Calculated properties

Cr2AgSe4 (space group Fd-3m), spins parallel by AM05 -> magnetic moment 0.8 μ_B/atom
Pb2SiC (space group R3m) by AM05 (remark: doubtful: it includes the strain energy of another functional's geometry) -> formation energy 0.7 eV/atom
NbFe3 (space group Pm-3m), on the lattice of VFe3 by r2SCAN+SOC -> DOS near E_F (about ±0.2 eV) 0.750 states/eV per atom, maximum atom-resolved spin moment 1.186 μB, largest orbital moment magnitude on any atom 0.033 μB
Ti2PtPdGa2 (space group P-6m2) by PBEsol+DMFT -> largest local d moment surviving at long times in the paramagnet 0.229 μB, maximum short-time (τ = 0) d-shell moment 1.620 μB, ratio of the quasiparticle effective mass to the band mass 1.215
ordered Hg0.5Zn0.5Se0.125S0.125Te0.75 (space group P1), +2.4% biaxial strain in the (001) plane by HSE06 hybrid DFT -> computed minimum direct band gap 0.506 eV
BaNiCl6 (space group R-3m), at 4 GPa by r2SCAN meta-GGA -> volume per atom 22 A^3/atom
Fe2Co3Ge (space group P-3m1) by DFT (PBEsol) -> magnetic moment 1.6 μ_B/atom
RbAlP (space group C2/m), +1.6% uniaxial strain along [010], other dimensions held by r2SCAN meta-GGA -> conduction-band effective mass 0.48 m₀